DFT results

PET-OMat-S (machine-learned potential) run on layered perovskite Sr2MoO4 [I4/mmm] finished: average volume per atom = 14.9 A^3/atom
DFT (PBE) run on Li7TaO6 [R3], +1.5% biaxial strain in the (0001) plane finished: average volume per atom = 9.6 A^3/atom
DFT (PBE) run on CuAu-ordered AlGaAs2 [P-4m2] finished: average volume per atom = 23.6 A^3/atom
DFT (r2SCAN) run on Pb2SSe [R-3m] finished: average volume per atom = 28.0 A^3/atom